First-principles data

orthorhombic LaBiPdS5 (space group Pmmn) by r2SCAN+rVV10 → largest atom-resolved magnetic moment 0.72 μ_B, J_s 0.00 T, ferromagnetic stabilization energy relative to the lowest competing magnetic order -20 meV per magnetic atom
tetragonal TiMoAl6 (space group P4/mmm), (112)-oriented surface by r²SCAN → specific surface energy 1.6 J m⁻²
Ti3O5 (space group Cmcm) by HSE06 → largest atom-resolved magnetic moment 0.69 μ_B, J_s 0.00 T, ferromagnetic stabilization energy relative to the lowest competing magnetic order -9 meV per magnetic atom
orthorhombic MoP2 (space group Pnnm) by r2SCAN+rVV10 → E_form -0.2 eV atom⁻¹